Calculated properties

We ran PBEsol (partly with r2SCAN force constants) + T-matrix and Boltzmann transport on Ti incorporated on the C sublattice in 4H-carborundum in P6_3mc (4H, Ti on the C(h) site, off-center (interstitial–vacancy-like), q = +1, 1 unpaired electron, 1×10²⁰ cm⁻³, no free-carrier scattering) (remark: the same calculation in r2SCAN missed its lab check on dopants that give free carriers; leaves out scattering by the defect's spin or reorientation; from a small supercell, whose images affect the defect strongly) and found that its average phonon-defect relaxation rate 1/τ at 2 THz, mass mismatch only is 0.15 ns⁻¹, its average phonon-defect relaxation rate 1/τ at 3 THz, mass mismatch only is 0.85 ns⁻¹, its average phonon-defect relaxation rate 1/τ at 4 THz, mass mismatch only is 3.4 ns⁻¹, its average phonon-defect relaxation rate 1/τ at 6 THz, mass mismatch only is 40 ns⁻¹, its average phonon-defect relaxation rate 1/τ at 8 THz, mass mismatch only is 86 ns⁻¹ and its average phonon-defect relaxation rate 1/τ at 12 THz, mass mismatch only is 40 ns⁻¹.
We ran HSE06 (partly with r2SCAN force constants) + T-matrix and Boltzmann transport on N incorporated on the Se sublattice in zinc-blende ZnSe ([defect] = 1×10²⁰ cm⁻³, q = -1, ignoring scattering from mobile carriers) (remark: the same calculation in r2SCAN missed its lab check on dopants that give free carriers) and found that its average phonon-defect relaxation rate 1/τ at 0.5 THz, mass mismatch only is 0.017 ns⁻¹, its average phonon-defect relaxation rate 1/τ at 1 THz, mass mismatch only is 0.30 ns⁻¹, its average phonon-defect relaxation rate 1/τ at 1.5 THz, mass mismatch only is 1.7 ns⁻¹, its average phonon-defect relaxation rate 1/τ at 2 THz, mass mismatch only is 7.6 ns⁻¹ and its average phonon-defect relaxation rate 1/τ at 3 THz, mass mismatch only is 25 ns⁻¹.
We ran HSE06 (partly with r2SCAN force constants) + T-matrix and Boltzmann transport on Hf on Ga's site in ZnInGaO4 in R3m (ordered model, charge +1, no free-carrier scattering, 1e20 defects/cm³) (remark: the same calculation in r2SCAN missed its lab check on dopants that give free carriers; the real, disordered material conducts heat much less well) and found that its average phonon-defect relaxation rate 1/τ at 1.5 THz, mass mismatch only is 1.7 ns⁻¹.